Simulation summary

PBEsol ΔSCF on r2SCAN+rVV10 geometries gives a C atom (in C6H18HfN3; bonded to 3 H and N; one of 6 alike) of the adsorbed product of the step O-H* + Hf(NMe2)4 → O-Hf(NMe2)3* + HNMe2 on hydroxylated bixbyite In2O3(111), with 3.4 bridging OH per nm² (coverage 0.56 per nm²) (remark: its lab check passed, but had no case like this; the product may have lower forms) a BE(C 1s) relative to E_vac of the surface prior to adsorption (single-line experimental calibration) of 289.58 eV.